{"formula": "Ti3VS4", "sg": "P2/m", "xc": "DFT-r2SCAN", "average volume per atom [Å³ per atom]": 15}
{"formula": "Li2MgGeCl6", "sg": "R3", "xc": "DFT-HSE06", "calculated direct gap Eg^dir [eV]": 4.91, "calculated SOC-corrected band gap [eV]": 4.87}